Computed values

Crystal; System; Theory; Remark; Thermochemical reaction threshold ΔE(0 K) [eV]
gas-phase dissociative ionization e⁻ + NbCl4(OtBu) → NbCl4 + OtBu⁺ (rearranged) + 2 e⁻; -; ωB97M-V//ωB97X-D3(BJ); not checked against measurements; 9.17
gas-phase DEA channel CuCl(thf) + e⁻ → CuCl⁻ + THF; thf: tetrahydrofuran; CCSD(T)//ωB97X-D3(BJ); not checked against measurements; 0.35
the gas-phase dissociative electron attachment e⁻ + YCl2(NHtBu) → YCl(NHtBu) + Cl⁻; -; r²SCAN-D4//ωB97X-D3(BJ); not checked against measurements; 1.83
gas-phase ion-pair formation e⁻ + Co(acac)(CO) → Co(CO)⁺ + acac⁻ + e⁻; acac: acetylacetonato; ωB97M-V//ωB97X-D3(BJ); not checked against measurements; 8.41
the gas-phase dissociative ionization e⁻ + Cu(nacnac)(NCMe) → Cu(NCMe) + nacnac⁺ (rearranged) + 2 e⁻; NCMe: acetonitrile, nacnac: N,N'-dimethyl-2,4-pentanediiminato; PBE0-D3(BJ)//ωB97X-D3(BJ); not checked against measurements; 8.32
the gas-phase dissociative electron attachment e⁻ + Ge(hmds)2 → Ge(hmds) + hmds⁻; hmds: bis(trimethylsilyl)amido; r²SCAN-D4//ωB97X-D3(BJ); not checked against measurements; 0.87
the gas-phase dissociative electron attachment e⁻ + Ti(SiH3)(NMe2)3 → Ti(SiH3)(NMe2)2 + NMe2⁻; -; r²SCAN-D4//ωB97X-D3(BJ); not checked against measurements; 3.16
fragmentation of an isolated Fe(CO)4(N2) molecule into Fe(CO)4⁻ and N2 upon electron attachment; -; r²SCAN-D4//ωB97X-D3(BJ); "not checked against measurements; the double hybrid and the other functionals disagree"; -1.87
gas-phase ion-pair formation e⁻ + P(NEtMe)2(OH) → P(NEtMe)(OH)⁻ + NEtMe⁺ (rearranged) + e⁻; -; ωB97M-V//ωB97X-D3(BJ); not checked against measurements; 7.70
gas-phase dissociative ionization e⁻ + TiCl2(NMe2) → TiCl2 + NMe2⁺ (rearranged) + 2 e⁻; -; PBE0-D3(BJ)//ωB97X-D3(BJ); not checked against measurements; 9.27
gas-phase ion-pair formation e⁻ + Nb(O)HEt2 → Nb(O)HEt⁻ (rearranged) + C2H5⁺ + e⁻; -; PBE0-D3(BJ)//ωB97X-D3(BJ); not checked against measurements; 9.92
gas-phase DI of M = Ru(allyl)Cl(CO), e⁻ + M → RuCl(CO) + allyl⁺ + 2 e⁻; -; CCSD(T)//ωB97X-D3(BJ); "not checked against measurements; some of this molecule's thresholds have a large triples correction; a ground state's spin is unsure"; 11.58
gas-phase dissociative ionization e⁻ + Hf(MeCp)(NMe2)2 → Hf(MeCp)(NMe2) + NMe2⁺ (rearranged) + 2 e⁻; -; B2GP-PLYP-D3(BJ)//ωB97X-D3(BJ); "not checked against measurements; a ground state's spin is unsure"; 9.81
the gas-phase dissociative electron attachment e⁻ + Ge(dmae)2 → Ge(dmae)⁻ (rearranged) + dmae; dmae: 2-dimethylaminoethoxo; B2GP-PLYP-D3(BJ)//ωB97X-D3(BJ); not checked against measurements; 4.21
process WF5(NiPr2)(g) + e⁻ → WF4(NiPr2)(g) + F⁺(g) + 2e⁻; -; B2GP-PLYP-D3(BJ)//ωB97X-D3(BJ); not checked against measurements; 21.86
gas-phase dissociative ionization e⁻ + VH(NHMe)3 → V(NHMe)3⁺ + H + 2 e⁻; -; PBE0-D3(BJ)//ωB97X-D3(BJ); not checked against measurements; 8.50
dissociative attachment process e + NbF4Cl → F⁻ + NbF3Cl in the gas phase; -; CCSD(T)//ωB97X-D3(BJ); not checked against measurements; 1.81
gas-phase electron-impact dissociative ionization e + CrF5 → CrF4⁺ + F + 2e; -; CCSD(T)//ωB97X-D3(BJ); "not checked against measurements; some of this molecule's thresholds have a large triples correction"; 13.21
gas-phase dissociative electron attachment e⁻ + MoCl2(NCMe) → MoCl(NCMe)⁻ (rearranged) + Cl; NCMe: acetonitrile; CCSD(T)//ωB97X-D3(BJ); "not checked against measurements; some of this molecule's thresholds have a large triples correction"; 2.62
gas-phase dissociative ionization e⁻ + NbF5(NHMe2) → NbF4(NHMe2)⁺ + F + 2 e⁻; -; ωB97M-V//ωB97X-D3(BJ); not checked against measurements; 12.39
gas-phase dissociative ionization e⁻ + SnCl2(OEt) → SnCl2 + OEt⁺ (rearranged) + 2 e⁻; -; CCSD(T)//ωB97X-D3(BJ); not checked against measurements; 7.69
gas-phase dissociative ionization e⁻ + Te(NHMe)(NEtMe) → Te(NEtMe) + NHMe⁺ (rearranged) + 2 e⁻; -; CCSD(T)//ωB97X-D3(BJ); not checked against measurements; 8.00
gas-phase dissociative ionization e⁻ + WO2(OtBu)2 → WO(OtBu)2 + O⁺ + 2 e⁻; -; PBE0-D3(BJ)//ωB97X-D3(BJ); not checked against measurements; 20.78
fragmentation of an isolated Pt(CO)3(PH3) molecule into Pt(CO)2(PH3)⁻ and CO upon electron attachment; -; CCSD(T)//ωB97X-D3(BJ); not checked against measurements; -0.08
gas-phase dissociative electron attachment e⁻ + Cu(acac)(py) → Cu(py) + acac⁻; acac: acetylacetonato, py: pyridine; PBE0-D3(BJ)//ωB97X-D3(BJ); not checked against measurements; 1.32
gas-phase dissociative electron attachment e⁻ + Nb(vinyl)F4 → NbF4⁻ + C2H3; -; CCSD(T)//ωB97X-D3(BJ); not checked against measurements; 1.04
the gas-phase ion-pair formation e⁻ + LaCl2(NHtBu) → LaCl2⁻ + NHtBu⁺ (rearranged) + e⁻; -; r²SCAN-D4//ωB97X-D3(BJ); not checked against measurements; 7.62
gas-phase dissociative electron attachment e⁻ + Si(OH)(OMe)3 → Si(OH)(OMe)2⁻ + OCH3; -; CCSD(T)//ωB97X-D3(BJ); not checked against measurements; 3.99
gas-phase dissociative ionization e⁻ + CoH(iPr-amd) → CoH⁺ + iPr-amd + 2 e⁻; iPr-amd: N,N'-diisopropylacetamidinato; PBE0-D3(BJ)//ωB97X-D3(BJ); not checked against measurements; 11.52
gas-phase ion-pair formation e⁻ + TiF4(NCMe) → TiF4⁻ + MeCN⁺ + e⁻; NCMe: acetonitrile; CCSD(T)//ωB97X-D3(BJ); "not checked against measurements; some of this molecule's thresholds have a large triples correction"; 11.07
gas-phase electron-impact dissociative ionization e + SbCl2(NiPr2) → SbCl(NiPr2)⁺ + Cl + 2e; -; PBE0-D3(BJ)//ωB97X-D3(BJ); not checked against measurements; 10.09
the gas-phase dissociative electron attachment e⁻ + PMe2Ph → PMe2⁻ + Ph; -; CCSD(T)//ωB97X-D3(BJ); not checked against measurements; 2.99